First-principles data

Compound  Space group  Case  Method  Remark  Surface energy [J/m²]
La3ZnAl3Si2(10-10)  P-62m  6.2 Å thick film  r2SCAN+SOC  doubtful: it includes the strain energy of another functional's geometry  1.01
In2Ga3P2Sb3  Cm  (010) surface, 6.4 Å film  PBEsol+D3(BJ)  doubtful: it includes the strain energy of another functional's geometry  0.84
PdPtGe(100)  I-4m2  7.9 Å thick film  r2SCAN  -  1.32
SrCu(11-20)  R-3m  8.5 Å thick film  HSE06  doubtful: it includes the strain energy of another functional's geometry  0.57